First-principles data

compound & method & result \\
\hline
diamond NV⁻ center under an applied strain of (+1, +0.5, 0)% & VASP (PBE) & zero-field splitting D 2848 MHz; anisotropic hyperfine constant b of ¹³C at C1 26.5 MHz \\
NV defect (q = −1) in zinc-blende SiC with tin in the side position at a strain of (+0.8%, +0.8%, 0%) & VASP (PBE) & zero-field splitting D 1695 MHz; Fermi contact interaction for carbon-13 at C1 65.4 MHz; anisotropic hyperfine constant b of ¹³C at C1 18.9 MHz \\
3C-SiC:VV⁰ (back atom: Sn) at ε = (+0.4, −0.6, −0.2)% & our DFT code (PBE, 216 sites) & zero-field splitting D 946.1 MHz; Fermi contact interaction for carbon-13 at C1 78.9 MHz; anisotropic hyperfine constant b of ¹³C at C1 19.2 MHz \\